Crystal & Symmetry & Case & Functional & Remark & Result \\
\hline
wurtzite AlN alloyed with Zn and Ti at 8.33% and 8.33% of the cation sites, respectively & - & (0001) film, in-plane biaxial strain -3%, a single quasi-random Al$_{40}$Zn$_4$Ti$_4$N$_{48}$ configuration & r2SCAN+rVV10 & not checked against measurements & v$_L$ along c at constant D 10.72 km/s \\
amorphous In-Ga-Zn-O (In:Ga:Zn = 1:2:1) & - & Ga atom (bonded to 4 O; to 5 O without the defect; 3.65 Å from the defect) at interstitial H (charge -1; as a hydroxyl; nearest metals Ga at 2.4 Å, In at 2.5 Å, Ga at 2.8 Å, Ga at 2.9 Å and In at 3.0 Å) & HSE06 on r2SCAN geometries & such values missed their lab check; a learned potential made the glass; it may ionize in a larger cell; metals trap two of the electrons, and in HSE06 such forms are almost never as stable as charge +1; includes a lasting rearrangement of the glass & ⁷¹Ga QCC (C_Q) -20.7 MHz \\
CSi & P6$_3$mc, no. 186 & substitutional P on the C site at the (6,2) double Shockley stacking fault on the (0001) plane, 4H stacking, Zhdanov indices ordered towards the Si face, total charge +1 e & HSE06 on r2SCAN geometries (VASP) & not checked against measurements; uncertain by about 0.01 eV from the potential step across the fault & energy change on moving the guest from a bulk cubic site on its lower-energy side of the polar fault to the site nearest the fault plane (negative if bound) 0.172 eV; energy change on moving the guest from a bulk cubic site on its lower-energy side of the polar fault to the lowest-energy site near the fault (negative if bound) 0.006 eV \\
O$_6$Pb$_2$TiZr & R3m, no. 160 & arsenic interstitial (As$_{i}$), chemical potentials referenced to the elemental phases & HSE06 & a lower state may be missing; an unsure finite-size correction; not checked against measurements & E$_{form}$ at the VBM (q = +5) -6.37 eV \\
a-InGaZnO$_4$ (low density, 4.75 g/cc) & - & Ga atom (bonded to 4 O at 1.79 to 1.89 Å), defect-free, melt-quenched sample 6 & r2SCAN & such values missed their lab check; a learned potential made the glass & ⁷¹Ga QCC (C_Q) -25.1 MHz; electric-field-gradient (EFG) asymmetry η 0.56 \\
methyl-functionalized amorphous SiO$_2$ (model of SiOCH) with 2.8 Si-CH$_3$/nm² and 1.4 OH/nm² & - & reaction O-H* + Ta(NtBu)(NMe2)3 → O-Ta(NtBu)(NMe2)2* + HNMe2 (Ta(NtBu)(NMe2)3 = (tert-butylimido)tris(dimethylamido)tantalum), A = 1.45 nm², P = 10 Pa & transition-state theory on r2SCAN+rVV10 & this method missed its lab check on sticking probabilities; an upper limit; no saddle was found; one patch of a glass that a learned potential made; the slab may have a lower form & log10 of the fraction of impinging molecules that react at 250 °C 0.0 \\
clean W(110) & - & reaction Hthd → C11H19O2* + H* (in which further bonds part too; Hthd = 2,2,6,6-tetramethyl-3,5-heptanedione (enol)), A = 1.48 nm², P = 10 Pa & transition-state theory on rev-vdW-DF2//r2SCAN+rVV10 & this method missed its lab check on sticking probabilities; other bonds change too & log10(k_−1/s⁻¹) for the reverse step at 250 °C 3.2 \\
clean Cu(100) & - & ordered monolayer of the phosphonic acid C18H39O3P (R-PO(OH)2 → RPO3H* + ½ H2, R = octadecyl), coverage 4.51 molecules nm⁻², 2 per surface cell & rev-vdW-DF2 & not checked against measurements & SAM formation energy per molecule vs the unfunctionalized surface and gas-phase precursor (negative if exothermic) -3.20 eV; SAM formation energy per area vs the unfunctionalized surface and gas-phase precursor (favorable when negative) -14.4 eV/nm²; WF of the uncoated surface 4.81 eV \\
Hf(NMe2)4 adsorbed on fluorinated wurtzite ZnO(10-10), with 11.9 F per nm² & - & molecularly adsorbed at 0.50 per nm² & RPBE-D3//r2SCAN+rVV10 & not checked against measurements; the surface is metastable, as it has a lower form; a bond of the surface opens & E$_{slab}$+ads − E$_{slab}$ − E$_{ads}$,free -2.42 eV \\
reaction Ru(C2H5)Cp(CO)2* + O* → Ru(C2H5)Cp(CO)* + CO2* on Ru(0001) precovered with 7.5 O per nm² & - & surface cell area 1.59 nm² & optB88-vdW//rev-vdW-DF2 & the same calculation in rev-vdW-DF2 missed its lab check on clean surfaces' barriers; an adsorbed state may be short-lived; the barrier may be too low, as DFT didn't follow the whole path & transition-state energy relative to the separately adsorbed reactants 1.52 eV \\
gas-phase (COF)$_2$ fragmenting into OCFCO and atomic fluorine & - & parent molecule: oxalyl fluoride & PBE0-D3(BJ)//ωB97X-D3(BJ) & not checked against measurements & bond cleavage energy at 0 K 4.86 eV \\
rhombohedral B4C & R-3m & - & RPBE//rev-vdW-DF2 & not checked against measurements & Gibbs free energy of formation at 200 °C (harmonic approximation) -0.032 eV per atom; Gibbs free energy of formation at 300 °C (harmonic approximation) -0.032 eV per atom; Gibbs free energy of formation at 400 °C (harmonic approximation) -0.032 eV per atom \\
wurtzite AlN & P6$_3$mc, no. 186 & tantalum-on-aluminum substitution (TaAl), neutral defect with 2 unpaired electrons, concentration 1 × 10²⁰ cm⁻³, directionally averaged & r2SCAN + T-matrix and Boltzmann transport & this method missed its lab check; leaves out scattering by the defect's spin or reorientation & κ$_{lat}$(200 K) 129 W m-1 K-1; κ$_{lat}$(400 K) 86.9 W m-1 K-1; κ$_{lat}$(600 K) 65.5 W m-1 K-1 \\
the reaction Ir(CH2CHCH2)3(g) + AlH(CH3)2(g) → IrAl(s) + 11/2 C2H4(g) & - & - & optB88-vdW//rev-vdW-DF2 & this method missed its lab check, putting depositions too far uphill & electronic energy change of the reaction, ΔE -1.46 eV; Gibbs free energy of reaction at 200 °C and 1 bar partial pressure of each gas -3.95 eV; Gibbs free energy of reaction at 300 °C and 1 bar partial pressure of each gas -4.46 eV; Gibbs free energy of reaction at 400 °C and 1 bar partial pressure of each gas -4.95 eV \\
the transition state of the gas-phase abstraction MoCl4 + CH3 → MoCl3 + CH3Cl & - & quartet path & ωB97X-D3(BJ) & - & absolute value of the imaginary frequency 523 cm^-1; r(Mo–C) for the extra bond linking the two reactants 4.55 angstrom; MBO(Mo–C) for the additional bond between reactants 1 and 2 0.15; q$_{Hirshfeld}$ (first reactant fragment) -0.11 e; α minus β electron population on the first reactant's atoms 2.42 \\
a 4-atom Al cluster on Rh(111) & - & unreacted with the surface & PBEsol & the same calculation in r2SCAN+rVV10 missed its lab check; a larger cell may hold a lower, longer shape & energy of the heaped or upright form less the flat-lying form 1.79 eV \\
Re_i in amorphous Ta$_4$N$_5$ & - & largest-void insertion with ionic relaxation, mean of the per-site values & r2SCAN & this method missed its lab check; a learned potential made the glass; the glass settled further at some sites; other atoms move most in some hops; single hops understate the barrier to diffusion & energy barrier of the most facile single hop 1.48 eV; solution energy at the transition state of the lowest-barrier hop (bulk Re reference) 3.13 eV \\
gaseous RuO & - & name: ruthenium monoxide & ωB97M-V//ωB97X-D3(BJ) & the triplet is spin-contaminated, so the true gap may differ much & electronic energy of the triplet state with respect to the quintet state 0.38 eV \\
Y,Ce-codoped t-ZrO$_2$ (P42/nmc) with 6.25% Y and 3.12% Ce on the cation sublattice and 1.56% of O sites vacant for charge compensation & - & stress-free, Zr$_{29}$Y$_2$CeO$_{63}$ SQS supercell, one configuration & HSE06 & not checked against measurements & theoretical E$_g$ (counting any defect levels) 4.2 eV \\
SiHMe3 adsorbed on bare monoclinic ZrO2(-111) & - & molecularly adsorbed at 0.75 per nm² & rev-vdW-DF2//r2SCAN+rVV10 & not checked against measurements; at best metastable, as a reacted form is lower in r2SCAN+rVV10 & E$_{slab}$+ads − E$_{slab}$ − E$_{ads}$,free -0.73 eV \\
NTi & Fm$\bar{3}$m, no. 225 & [111] tensile test at a constant confining pressure of 8 GPa, other stresses relaxed, stress and strain measured from the hydrostatically compressed state & r2SCAN & past the first instability in r2SCAN & Ti-N bond length (most elongated bond of this type) under a tensile strain of 20% 2.200 angstrom; Ti-N bond length (most elongated bond of this type) under a tensile strain of 22.5% 2.217 angstrom; Ti-N bond length (most elongated bond of this type) under a tensile strain of 25% 2.235 angstrom; Ti-N bond length (most elongated bond of this type) under a tensile strain of 27.5% 2.253 angstrom; Ti-N bond length (most elongated bond of this type) under a tensile strain of 30% 2.272 angstrom; Ti-N bond length (most elongated bond of this type) under a tensile strain of 32.5% 2.292 angstrom \\
RuAl2 & I4/mmm & r2SCAN structure & r2SCAN with spin–orbit coupling + Boltzmann transport with a constant mean free path & not checked against measurements; its Fermi surface is small, so slight doping could change this greatly; it has a gap, or nearly one, in some functional, so may be no metal & transverse orbital magnetoresistance Δρ/ρ at Bλ = 100 T nm (averaged over three axes) 4.1 %; transverse orbital magnetoresistance Δρ/ρ at Bλ = 1000 T nm (averaged over three axes) 280 %; longitudinal orbital MR (three-axis average, field × mean free path = 100 T nm) 0.25 %; longitudinal orbital MR (three-axis average, field × mean free path = 1000 T nm) 3.9 % \\
a-HfO$_2$ with an areal fluorine density of 6.7×10¹⁴ cm⁻² & - & reaction HfI* + F* + HI(g) → HfI2* + HF(g) at a top Hf atom (originally bonded to 5 F and 1 O), 1.19 nm² surface cell & r2SCAN+rVV10 & not checked against measurements; a state may be metastable; one patch of a glass that a learned potential made; the surface is metastable, as it has a lower form & energy change on ligand uptake 0.45 eV \\
polar orthorhombic (Pca21) ZrO$_2$ with Bi on 12.5% of the cation sites and compensating vacancies on 3.12% of the O sites & - & stress-free, one Zr$_{28}$Bi$_4$O$_{62}$ SQS, monodomain, 1 = long axis, 3 = polarization direction with fluorite as the nonpolar reference & HSE06 & not checked against measurements & d33,f (clamped film, along c) -4.91 pm/V \\
gas-phase dissociative ionization e⁻ + Ag(MeCp) → Ag⁺ + MeCp + 2 e⁻ & - & - & B2GP-PLYP-D3(BJ)//ωB97X-D3(BJ) & not checked against measurements & thermodynamic energy threshold E$_{thr}$ at 0 K 9.08 eV \\
shorted parallel-plate capacitor made of (0001)-oriented WZ Al$_{0.67}$Sc$_{0.33}$N and (111)-oriented, titanium-terminated TiN electrodes & - & 8 cation planes thick, ordered alloy with zigzag chains of the rarer cation, rock-salt TiN strained to fit the film, abrupt single-domain model, with 1/3 N removed for each outermost cation at its top interface, polarized away from the top interface & PBEsol with a finer k-mesh on r2SCAN+rVV10 geometries & not checked against measurements; the electrode is strained by up to 5.6%; includes any change in the interface's reconstruction & energy change from the stoichiometric interface (relative to N2 at 0 K, uncorrected) 3.06 eV per N removed \\
loss of I⁻ from FeI$_2$(CO) on gas-phase electron attachment to leave neutral FeI(CO) & - & - & CCSD(T)//ωB97X-D3(BJ) & not checked against measurements & thermodynamic energy threshold E$_{thr}$ at 0 K -0.71 eV \\
the reaction CH3NC(CH3)NCH* + O* → CH3NC(CH3)NC* + OH* on Ir(111) & - & - & optB88-vdW//rev-vdW-DF2 & the same calculation in rev-vdW-DF2 missed its lab check & transition-state energy relative to the separately adsorbed reactants 1.48 eV \\
amorphous Si$_3$N$_4$ slab terminated by F (4.3 per nm²) and NH (4.3 per nm²) & - & reaction HfCp(NMe2)3 → Hf(C5H5)(NMe2)2* + NMe2* (opening one of the surface's Si-N bonds; HfCp(NMe2)3 = (cyclopentadienyl)tris(dimethylamido)hafnium), 1.16 nm² supercell & rev-vdW-DF2//r2SCAN+rVV10 & r2SCAN+rVV10 missed its lab check on barriers; a higher saddle may lie on the way; crowded by its periodic images; its edge-sharing tetrahedra may be unusually reactive; one patch of a glass that a learned potential made; the adsorbed molecule has a nearly broken bond; the saddle covers only part of the step; the slab has a lower form & ΔE‡ (from the adsorbed state) 0.27 eV \\
gas-phase negative ion formation via e⁻ + TiF$_3$(OH) → TiF$_2$(OH)⁻ + F & - & - & ωB97M-V//ωB97X-D3(BJ) & not checked against measurements & thermodynamic energy threshold E$_{thr}$ at 0 K 4.89 eV \\
gas-phase reaction Rh(MeCp)(C2H4)2 → Rh(C2H4)2 + MeCp & - & - & ωB97M(2)//PBE0-D3(BJ) & not checked against measurements; far from the other functionals & BDE_298 382.9 kJ/mol \\
interstitial H at the Σ9 (221)[1-10] symmetric tilt grain boundary in CsCl-type NiAl & - & one solute atom per 0.74 nm² & PBEsol & not checked against measurements; the cut leaves faces that lie above the crystal's plain ones & change in ideal work of separation per segregant atom, Rice-Wang thermodynamic model, segregant at its most favourable site on either fracture surface (negative if embrittling) -0.81 eV \\